Calculated properties

r2SCAN molecular dynamics predicts that the recoil ejection of MoO from the surface of monolayer of MoS2, then modified (S replaced by O: 8.6 per nm²) (kick along the outward normal to the group MoO as a whole with ligands that it shared with its neighbours, which has 3 Mo-S, 2 Mo-O and 2 O-Mo bonds to the surface and whose Mo lies 1.63 Å below the highest atom, 1.40 nm² cell at 0 K, one trajectory after a recoil of 18.8 eV) has a force on the MoO group directed back towards the surface at 9.37 fs of 8.67 eV/Å, a force on the MoO group directed back towards the surface at 19.89 fs of 4.15 eV/Å, a force on the MoO group directed back towards the surface at 30.86 fs of 1.11 eV/Å, a force on the MoO group directed back towards the surface at 42.6 fs of 2.91 eV/Å, a force on the MoO group directed back towards the surface at 55.1 fs of 4.35 eV/Å and a force on the MoO group directed back towards the surface at 68.93 fs of 4.71 eV/Å.